DFT results

| formula | system | functional | remark | d_F-Al [Å] |
|---|---|---|---|---|
| AlN (0001) face with adsorbed fluorine (F/top-layer Al atomic ratio = 0.75) | surface F atom (bonded to Al; level with the adsorbate-free surface's top heavy atom; one of 3 alike) beside intact adsorbed EtOH, coverage 1.00 per nm² | r2SCAN+rVV10 | the slab has an unscreened polarization field; a bond of the surface opens | 1.67 |